Computed values

Within RPBE//r²SCAN+rVV10, the reaction SiH3CH3(g) → SiH2CH3* + H* (dissociative adsorption) at the two atoms of one dimer (bare Ge and bare Ge) on clean Si(001)-(2×1) with a top layer of Ge (cell cross-section 2.36 nm² parallel to the surface) (remark: not checked against measurements) is found to have a binding energy before reaction (negative if bound) of 0.15 eV and an E(product) − E(separated reactants) of -0.86 eV. The reaction SiH4(g) + H* → SiH3* + H2(g) (exchange with a surface group; the molecule's Si atom gives one of its own H atoms to the leaving group, and takes the surface's) at a surface In atom on InN(0001):H (fractional H surface coverage 0.75, slab supercell with 1.30 nm² surface area per side) was studied in rev-vdW-DF2//r²SCAN+rVV10 (remark: not checked against measurements), where its binding energy before reaction (negative if bound) equals -0.44 eV, its reaction energy with both reactants and products at infinite separation equals -0.38 eV, its E_rxn with the gaseous product still adsorbed, relative to the separated reactants equals -0.50 eV and its desorption energy of the gaseous product equals 0.13 eV. The reaction Ge2H6(g) → Ge2H5* + H* (dissociative adsorption) at two neighbouring rebonded atoms at a step's foot (bare Si and bare Si) on otherwise hydrogen-terminated Si(001) 2x1 surface with rebonded SB-type steps (cell cross-section 4.73 nm² parallel to the surface) was studied in RPBE//r²SCAN+rVV10 (remark: not checked against measurements), where its binding energy before reaction (negative if bound) equals 0.07 eV and its E(product) − E(separated reactants) equals -2.07 eV. The reaction BH3(g) → BH2* + H* (dissociative adsorption) at the two atoms of one dimer (bare Si and bare Si) on bare Si0.25Ge0.75(001)-2×1 surface (cell cross-section 2.51 nm² parallel to the surface) was studied in HSE06-D3(BJ)//r²SCAN+rVV10 (remark: not checked against measurements; one random arrangement of the alloy), where its binding energy before reaction (negative if bound) equals -2.12 eV and its E(product) − E(separated reactants) equals -2.02 eV.